rVV10 run on ScSeF (C2/m), +1.5% biaxial strain in the (001) plane (remark: without LO-TO splitting) finished: highest zone-center phonon = 369 cm⁻¹
MEAM (force field) run on rock-salt titanium monocarbide (No. 225), +2% axial strain along [111] at fixed cross-section (remark: without LO-TO splitting) finished: highest zone-center phonon = 700 cm⁻¹
DFT (LDA) run on Cd3SrO4 (No. 221) (remark: without LO-TO splitting) finished: highest zone-center phonon = 474 cm⁻¹
DFT (r2SCAN) run on PbCoFeMo (No. 216), in the unit cell of CrFeCoPb (remark: without LO-TO splitting) finished: highest zone-center phonon = 211 cm⁻¹
MACE-MPA-0 (machine-learned potential) run on Ru3P2 (No. 164) (remark: without LO-TO splitting) finished: highest zone-center phonon = 372 cm⁻¹
SevenNet-l3i5 (machine-learned potential) run on GaPt2Mg4Ge (No. 187) (remark: without LO-TO splitting) finished: highest zone-center phonon = 292 cm⁻¹
DFT (PBEsol) run on Zr3WC4 (No. 38) (remark: without LO-TO splitting) finished: highest zone-center phonon = 738 cm⁻¹
hybrid DFT (HSE06) run on Ga2ZnMgSr (No. 119), (110) plane strained biaxially by +1.5%, remaining dimensions unchanged (remark: without LO-TO splitting) finished: highest zone-center phonon = 228 cm⁻¹
MACE-MPA-0 (machine-learned potential) run on Ti2TaN3 (No. 186) (remark: without LO-TO splitting) finished: highest zone-center phonon = 595 cm⁻¹
PET-OMAD-S (machine-learned potential) run on Ca4PBiBr2 (P2/m) (remark: without LO-TO splitting) finished: highest zone-center phonon = 250 cm⁻¹
DFT (PBEsol) run on ordered Ga0.5Al1.5NP (No. 156) (remark: without LO-TO splitting) finished: highest zone-center phonon = 687 cm⁻¹
SG4 run on ordered In0.25Ga0.75Sb (No. 215) (remark: without LO-TO splitting) finished: highest zone-center phonon = 209 cm⁻¹